DFT results

When RuAl (space group Pm-3m) (in tension along [211], other stresses relaxed) is calculated with DFT-r2SCAN (remark: run without spin, though a magnetic state lies lower at the highest stress; past the first instability in r2SCAN), the distance between the Ru-Al neighbours that the load stretches most (at 15% tensile strain) is 2.920 Å, the distance between the Ru-Al neighbours that the load stretches most (at 17.5% tensile strain) is 2.986 Å, the distance between the Ru-Al neighbours that the load stretches most (at 20% tensile strain) is 3.053 Å, the distance between the Ru-Al neighbours that the load stretches most (at 22.5% tensile strain) is 3.123 Å, the distance between the Ru-Al neighbours that the load stretches most (at 25% tensile strain) is 3.193 Å and the distance between the Ru-Al neighbours that the load stretches most (at 27.5% tensile strain) is 3.263 Å.